Calculated properties

A neutral Pt vacancy (next to 6 In and 3 Y) in YPtIn (P31m) (27-atom cell, from the pure elements) was studied in DFT-PBEsol, where its formation enthalpy equals 1.80 eV.